First-principles data

| Compound | Space group | Method | Remark | Formation energy [eV/atom] |
|---|---|---|---|---|
| Sc4Pd3Zn | P4/mmm | MACE-MPA-0 (machine-learned potential) | - | -0.78 |
| CoFe | Pnma | MACE-MPA-0 (machine-learned potential) | - | 0.06 |
| trigonal Ge₂Sn₃S₆Se₄ | P3m1, #156 | PET-OMat-S+D3(BJ) (machine-learned potential) | - | -0.36 |
| monoclinic NiGe₂ (nickel digermanide) | C2/m, #12 | PBEsol | - | -0.19 |
| IrCu11 | P-62m | BEEF-vdW | - | 0.04 |
| trigonal Pd₃Hf₂Si₄ | P3̄m1, #164 | N12 | - | -0.31 |
| rhombohedral B₂Al₃NP₄ | R3m, #160 | r2SCAN | - | -0.49 |
| triclinic Cd₂Ba₇Li₂P₁₂O₄₀ | P1̄, #2 | vdW-DF-cx | - | -2.65 |
| monoclinic Au₆PtCoMn | Cm, #8 | LDA | doubtful: it includes the strain energy of another functional's geometry | 0.14 |
| Lu2ScAlO6 | C2/m | HSE06 | doubtful: it includes the strain energy of another functional's geometry | -3.48 |
| rhombohedral BiCdSeS | R3m, #160 | PET-OMat-S (machine-learned potential) | - | -0.31 |
| Y12InSn3 | P4/mmm | PBEsol | - | -0.44 |